We ran DD-PBE0 on HSE06 geometries on a C(O)-C(O) pair in monoclinic gallium oxide (charge +1, spin 1/2, on the O site with 3 Ga at a mean 1.91 Å and the O site with 3 Ga at a mean 1.91 Å, about Ci symmetry, nucleus: O with 3 Ga at 1.83 to 1.92 Å, 2.9 Å from the atom with the most spin, mean of 2 alike) and found that its isotropic ¹⁷O hyperfine coupling a is -7.04 MHz, its axial ¹⁷O hyperfine coupling b (A∥ = a + 2b) is -2.19 MHz, its quadrupole coupling eQVzz/h of ¹⁷O is 6.52 MHz and its net spin on the atom (in its Voronoi cell) is 0.011 electrons. We ran LAK on r2SCAN geometries on an O atom (of a hydroxyl; neighbours Zn at 2.06 Å (which has 4 O), In at 2.21 Å (5 O), In at 2.46 Å (6 O); H at 0.972 Å; 0.97 Å from the defect) at an O vacancy holding two H (charge +2; as one H on metal and a hydroxyl; the missing O was bonded to 3 In; nearest metals In at 2.0 Å, In at 2.1 Å, In at 2.3 Å, Zn at 3.4 Å and In at 3.6 Å) in amorphous indium-zinc oxide (5:1 In:Zn) (remark: such values missed their lab check; a learned potential made the glass) and found that its quadrupole coupling C_Q of ¹⁷O is -6.19 MHz and its field-gradient asymmetry η is 0.48. We ran DFT (LDA) on a perovskite SrHfO₃ supercell of 8 formula units with 1 Hf replaced by W and 1 Sr removed (lowest-energy config. found, stress = 0, SG P1, pseudocubic a ≤ b ≤ c, single domain, 0 K, const. strain) (remark: the same calculation in r2SCAN+rVV10 missed its lab check; the cell is polar, so this may be a frozen ferroelectric's response) and found that its lowest principal static permittivity is 28.3, its middle principal static permittivity is 36.0 and its highest principal static permittivity is 37.9. When NH₃* dissociation into NH₂* + H* on the Rh(211) surface at an acac coverage of 1.7 nm⁻² (1.78 nm² cell, acac: acetylacetonate) is calculated with r2SCAN+rVV10//rev-vdW-DF2 (remark: the same calculation in rev-vdW-DF2 missed its lab check on clean surfaces' barriers; any barrier to entering the layer is left out; the slab's lower magnetic state isn't used), the energy of the transition state relative to the gas-phase reactant is -0.38 eV. We ran ωB97M-V/SMD//B3LYP-D4 on the aqueous oxidation of the Ge-Ge bond of GeH2(GeH3)-GeH3 (a cluster model of germanium) by H2O2 (6 further explicit waters, etchant at 1 mol/L, one-step oxidation) (remark: this method missed its lab check; ωB97M-V's barriers for Ge and SiGe are far above those from measured etch rates) and found that its Gibbs energy barrier at 25 °C (largest rise from the reactants or any minimum reached first) is 177.7 kJ/mol, its log10 of the Eyring rate per bond in s⁻¹ (25 °C, 1 mol/L of etchant) is -18.3 and its log10 of the second-order Eyring rate constant per bond in L mol⁻¹ s⁻¹ (25 °C, dilute limit) is -18.3. We ran r2SCAN+rVV10//rev-vdW-DF2 on CH₃C(CH)NH₂ on the (111) surface of platinum (remark: the same calculation in rev-vdW-DF2 missed its lab check) and found that its formation energy (against CH4(g), NH3(g) and H2(g)) is 1.86 eV. We ran RPBE//r2SCAN+rVV10 on the reaction Al* + F* + CH3SH(g) → Al(SCH3)* + HF(g) at a top Al atom (originally bonded to 3 F and 3 O) on fluorinated α-Al₂O₃(0001), θ(F) = 10.2 nm⁻² (with surface reconstruction, 1.37 nm² surface cell) (remark: not checked against measurements; the surface has many rebuilt forms, and lower ones may exist) and found that its reaction energy of the ligand's uptake is 0.26 eV. When an O atom (bonded to 2 In and 1 Ga; 3.49 Å from the defect) at an O vacancy holding two H (charge +2; as one H on metal and a hydroxyl; the missing O was bonded to 2 In and 1 Zn; nearest metals In at 1.8 Å, Zn at 2.5 Å, Zn at 2.7 Å, In at 2.8 Å and Zn at 3.2 Å) in a-InGaZnO (In:Ga:Zn = 2:1:2) is calculated with HSE06 on r2SCAN geometries (remark: such values missed their lab check; a learned potential made the glass; the structure isn't a minimum in HSE06; includes a lasting rearrangement of the glass), the quadrupole coupling C_Q of ¹⁷O is 5.65 MHz. When Snᵢ in molybdenum mononitride (MoN) in Pnma is calculated with DFT-r2SCAN (remark: not checked against measurements; the perfect host can distort, which makes this less sure; it pushes an atom of Mo off its site), the solution energy (against bulk Sn) is 11.47 eV. When octafluorocyclobutane adsorbed on fluorinated monoclinic ZrO2(-111), with 18.0 F per nm² (non-dissociative adsorption, θ = 0.75 nm⁻²) is calculated with r2SCAN+rVV10 (remark: the surface is metastable, as it has a lower form), the deformation energy of the surface is 0.04 eV, the deformation energy of the adsorbate is 0.02 eV, the interaction energy of the deformed adsorbate and surface is -0.56 eV and the nonlocal dispersion term of the adsorption energy is -0.35 eV. We ran LAK on r2SCAN geometries on an O atom (bonded to 4 In at 2.05 to 2.57 Å) in amorphous In2O3 (defect-free, quenched sample 6) (remark: such values missed their lab check; a learned potential made the glass) and found that its quadrupole coupling C_Q of ¹⁷O is 2.83 MHz. We ran HSE06 on r2SCAN+rVV10 geometries on vacancy-compensated La-doped Pca2₁ HfO₂, La on 6.25% of cation sites and vacancies on 1.56% of O sites ((001) film, in-plane biaxial strain 0%, a single quasi-random Hf₃₀La₂O₆₃ configuration) (remark: not checked against measurements) and found that its calculated band gap (counting any defect levels) is 5.0 eV.